formula; space group; system; functional; remark; highest Γ-point phonon frequency [cm^-1]
CsYTe2; R-3m; -; PET-OMAD-S (machine-learned potential); without LO-TO splitting; 176
HfRuNiSi2; #119; -; PET-OMAD-S (machine-learned potential); without LO-TO splitting; 533
TiWTaAl; #216; using the TiWMoAl cell parameters; r²SCAN; without LO-TO splitting; 347
NaSbTe2; #166; -; PET-OMAD-S (machine-learned potential); without LO-TO splitting; 164